r²SCAN gives Ca3Ga3Sn2O12 [Ia-3d] an enthalpy of formation of -2.36 eV/atom.
r²SCAN+rVV10 gives Tl8PaSe6 [R-3] an enthalpy of formation of -0.68 eV/atom.
r²SCAN predicts that B1 Ge1 Nd1 O5 [P2₁/c] has an enthalpy of formation of -2.75 eV/atom.
r²SCAN predicts that Co10 Fe1 Ga5 Mn4 [R-3m] has an enthalpy of formation of -0.23 eV/atom.
r²SCAN gives Cl5 Dy3 O6 Si2 [C2/m] an enthalpy of formation of -3.10 eV/atom.
r²SCAN predicts that Ag1 F6 Y1 Zn1 [P-31c] has an enthalpy of formation of -3.00 eV/atom.
r²SCAN gives LaYFe2Si4 [Pm] an enthalpy of formation of -0.59 eV/atom.
r²SCAN+rVV10 gives C9H4Cl6O4 [P21] an enthalpy of formation of -0.43 eV/atom.
r²SCAN gives GdNiAl4 [Cmcm] an enthalpy of formation of -0.57 eV/atom.
r²SCAN gives ZnCm2(SO4)2(TeO3)2 [P-1] an enthalpy of formation of -2.01 eV/atom.
r²SCAN+rVV10 predicts that Br1 Ge1 Se1 [C2/m] has an enthalpy of formation of -0.41 eV/atom.
r²SCAN+rVV10 gives K2 Pb1 S4 U1 [P2/m] an enthalpy of formation of -1.48 eV/atom.